First-principles data

crystal  symmetry  theory  result
AcPaS4  P4/mmm  r²SCAN+rVV10  Bader volume averaged over Ac sites 23.1 Å^3; Bader volume averaged over Pa sites 18.9 Å^3; Bader volume averaged over S sites 26.9 Å^3
YRbCs<sub>2</sub>Cl<sub>6</sub>  Pmmn  r²SCAN+rVV10  Bader volume averaged over Cs sites 39.8 Å^3; Bader volume averaged over Rb sites 27.0 Å^3; Bader volume averaged over Y sites 13.6 Å^3; Bader volume averaged over Cl sites 35.5 Å^3